| Crystal | Space group | Functional | Magnetization M [μB per atom] |
|---|---|---|---|
| O3S3Ti4 | C2, No. 5 | DFT-LDA | 0.00 |
| Ni2V | Cmcm, No. 63 | BLYP | 0.17 |
| AgNi4 | C2/m, No. 12 | BEEF-vdW | 0.48 |
| chromium(III) selenide | R-3c, No. 167 | r2SCAN+SOC | 1.20 |